Computed values

[HSE06 on r2SCAN geometries] amorphous indium gallium zinc oxide with an atomic ratio of In:Ga:Zn = 1:3:6, O atom (bonded to 1 In, 1 Ga and 1 Zn; 1.53 Å from the defect) at an O vacancy (charge +2; the missing O was bonded to 1 In and 3 Zn; nearest metals Zn at 2.2 Å, In at 2.4 Å, Zn at 2.8 Å, Ga at 3.0 Å and Zn at 3.0 Å) (remark: such values missed their lab check; a learned potential made the glass): ¹⁷O quadrupolar coupling constant C_Q = 4.94 MHz